Calculated properties

Within r²SCAN+rVV10//rev-vdW-DF2, the reaction Ru(CH2CHCHCH2)(PhEt)* → Ru(CH2CHCCH2)(PhEt)* + H* on Ru(10-15) precovered with 5.9 CO per nm² (1.69 nm² cell, PhEt: ethylbenzene) (remark: the same calculation in rev-vdW-DF2 missed its lab check on clean surfaces' barriers; any barrier to entering the layer is left out) is found to have an energy of the activated complex relative to the reactant in the gas phase of -3.87 eV.
the loss of one H atom from adsorbed (CH3)2NNH2 to the Mo(110) surface, leaving CH3N(CH2)NH2* and H*, at a PF3 precoverage of 3.6 per nm² (periodic surface cell of 1.12 square nanometres) was studied in rev-vdW-DF2 (remark: this method missed its lab check on clean surfaces' barriers; any barrier to entering the layer is left out), where its energy of the activated complex relative to the reactant in the gas phase equals -1.59 eV.
the reaction AlI* → Al* + I* on Al/Rh-terminated RhAl(110) precovered with 7.9 P per nm² (1.01 nm² cell) was studied in RPBE//rev-vdW-DF2 (remark: the layer has a lower arrangement that the search missed; the surface itself rearranges; counts from the reactant's rearranged layer; the search may have missed a lower arrangement of the layer), where its energy of the activated complex relative to the reactant in the gas phase equals -0.17 eV and its ΔEa,app (covered − clean), with gas-phase reference states equals 1.82 eV.
the SiH2Cl2* → SiH2Cl* + Cl* elementary reaction on Si-terminated CoSi2 ((111) facet) with an Cl precoverage of 9.0 per nm² (periodic surface cell of 1.12 square nanometres) was studied in r²SCAN+rVV10//rev-vdW-DF2 (remark: the same calculation in rev-vdW-DF2 missed its lab check on clean surfaces' barriers; the barrier may be too high, as the path starts above the reactants' lowest state; may include a further rebuilding of the surface), where its energy of the activated complex relative to the reactant in the gas phase equals 3.02 eV.
Within RPBE//rev-vdW-DF2, the conversion of adsorbed (CH3)3CNH2 to adsorbed CH3C(CH2)(CH3)NH2 plus adsorbed hydrogen on Rh(111) covered beforehand by 1.3 hfac per nm² (1.57 nm² cell, hfac: hexafluoroacetylacetonate) (remark: any barrier to entering the layer is left out) is found to have an energy of the activated complex relative to the reactant in the gas phase of 0.42 eV.
the reaction Al(N(CH3)2)3* → Al(N(CH3)2)2* + N(CH3)2* on Al-terminated RuAl(100) precovered with 16.1 O per nm² (periodic surface cell of 1.61 square nanometres) was studied in r²SCAN+rVV10//rev-vdW-DF2 (remark: the same calculation in rev-vdW-DF2 missed its lab check on clean surfaces' barriers; the surface itself rearranges; counts from the reactant's rearranged layer; the top may be too high, as its layer is in a higher form than the reactant's; may include a further rebuilding of the surface; any barrier to entering the layer is left out; only an estimate, as no saddle converged), where its energy of the activated complex relative to the reactant in the gas phase equals -1.90 eV.
Within rev-vdW-DF2, the dissociation of adsorbed RhCl(CO)2 into adsorbed Rh(CO)2 and adsorbed Cl on the Si-terminated (011) surface of MnP-type RhSi (b < a < c setting) precovered with 12.6 H per nm² (periodic surface cell of 1.58 square nanometres) (remark: this method missed its lab check on clean surfaces' barriers; the layer rearranges into a higher form than its reference, and a lower one may exist) is found to have an energy of the activated complex relative to the reactant in the gas phase of -2.04 eV and a ΔEa,app (covered − clean), with gas-phase reference states of 1.31 eV.
Within optB88-vdW//rev-vdW-DF2, the reaction AlH3(N(CH3)3)* → AlH3* + N(CH3)3* on Al-terminated θ-CuAl2(001) precovered with 21.9 Cu per nm² (1.46 nm² cell) (remark: the same calculation in rev-vdW-DF2 missed its lab check on clean surfaces' barriers; the layer has a lower arrangement that the search missed; the surface itself rearranges; counts from the reactant's rearranged layer; the layer is metastable) is found to have an energy of the activated complex relative to the reactant in the gas phase of -1.71 eV and a ΔEa,app (covered − clean), with gas-phase reference states of -0.79 eV.